First-principles data

Task: estimate the r2SCAN result for Sc4InN3 (#194).
Answer: bulk modulus 143 GPa

Task: estimate the r2SCAN result for Ca2Sc2InO2 (#139).
Answer: bulk modulus 82 GPa

Q: What does r2SCAN+rVV10 give for CdBe3Se4 (#4)?
A: The bulk modulus is 73 GPa.

Task: estimate the r2SCAN result for Ni5Mn2O8 (#71).
Answer: bulk modulus 179 GPa